Simulation summary

We ran HSE06 hybrid DFT on O_i in a-In-Zn-O (In:Zn = 2:1) (at a site where it rests at charge 0 as a peroxide ion, with O bonded to In at 2.16 Å, In at 2.36 Å, In at 2.43 Å, In at 2.57 Å, and O bonded to In at 2.20 Å, In at 2.31 Å, Fermi level at the conduction band minimum, against ½O2) (remark: a learned potential made the glass; not checked against measurements, and a related check on crystals missed; a single hole may be bound too weakly; one site in one model; a lower form of another sort isn't counted) and found that its energy required to form the defect in charge state -1 is 0.81 eV.

When Hf at the Si site near the interface of orthorhombic Hf₀.₅Zr₀.₅O₂(100) on a-SiO₂ (1.2 Å into the amorphous SiO2 from interface 2, at a site bonded to 4 O, Fermi level at the VBM of orthorhombic Hf0.5Zr0.5O2, against hcp Hf and Si) is calculated with HSE06 hybrid DFT (remark: one site in one model; its rebonding leaves an atom further out short of a bond; a hybrid's energy for a metal is a doubtful reference; not checked against measurements), the formation energy of the +2 charge state is -4.01 eV and the formation energy of the +1 charge state is -2.57 eV.

We ran r2SCAN meta-GGA on a Si vacancy near the interface of Si2N2O on Si(001) (0.9 Å into the Si from interface 2, at a site bonded to 1 N + 1 O + 2 Si, Fermi level at the VBM of Si, against Si) (remark: one site in one model; includes a wider rearrangement of the stack; not checked against measurements) and found that its formation energy of the -2 charge state is 4.15 eV.

We ran optB88-vdW//rev-vdW-DF2 on CH₂OH* on CO-precovered Mo(110), 12.5 CO nm⁻² (periodic surface cell of 1.12 square nanometres) (remark: the same calculation in rev-vdW-DF2 missed its lab check on clean surfaces) and found that its formation energy (gas-phase references: CH₄, H₂O, H₂) is 1.70 eV and its weakening of adsorption relative to the clean surface (positive if weaker) is 1.22 eV.